{"compound": "(001)-oriented monoclinic HfO₂ after surface hydroxylation (7.6 × 10¹⁴ OH/cm² in bridging sites)", "system": "O atom (in CHO2; bonded to C; accepting 2 H bonds from O) of reacted HCOOH (split into CHO2 (on Hf) and H (on O)), coverage = 0.95/nm2", "method": "HSE06 ΔSCF on r2SCAN+rVV10 geometries", "remark": "its lab check passed, but had no case like this; other products may be lower", "O 1s binding energy (referenced to the vacuum level of the adsorbate-free surface, calibrated to one measured line) [eV]": 536.95, "oxygen 1s core-electron binding energy shift (ΔCEBE) from the same level in the substrate [eV]": 1.64}
{"compound": "α-cristobalite SiO2(101) with 4.9 OCH3 per nm²", "system": "surface O atom (bonded to 2 Si, and to Hf of the adsorbate; 2.2 Å below the adsorbate-free surface's top heavy atom) beside intact adsorbed HfCl4, coverage 0.61 per nm²", "method": "HSE06 ΔSCF on r2SCAN+rVV10 geometries", "remark": "its lab check passed, but had no case like this", "O 1s binding energy (referenced to the vacuum level of the adsorbate-free surface, calibrated to one measured line) [eV]": 537.66, "oxygen 1s core-electron binding energy shift (ΔCEBE) from the same level in the substrate [eV]": 0.86}